formula & symmetry & system & functional & remark & theoretical smallest direct gap [eV] \\
\hline
ZrSSe & No. 156 & +2.4% axial strain along [11-20] at fixed cross-section & GFN1-xTB (tight binding) & doubtful: it relaxed to a cell whose proportions differ from the given one's by over 8% & 0.266 \\
MgCd2SSe2 & P-3m1 & on the lattice of MgPb2SSe2 & LDA & doubtful: the gap is so narrow that the bands may be crossed or inverted & 0.279 \\
α-LiAlO$_2$ & No. 166 & - & PBEsol & - & 6.279 \\
SnCdZn2O4 & Pm & - & HSE06@PBE & - & 1.951 \\
Cd$_5$HgSe$_2$Te$_4$ & No. 156 & - & HSE06 & - & 0.602 \\
In$_2$Al$_2$AsSb$_3$ & No. 25 & under biaxial strain of +1.6% in the (100) plane, other dimensions fixed & PBEsol & doubtful: the gap is so narrow that the bands may be crossed or inverted & 0.065 \\
SnCl4 & P2/c & - & PBE0@PBE & - & 4.369 \\
Sc2Y3GaN6 & P4mm & - & revPBE & - & 0.261 \\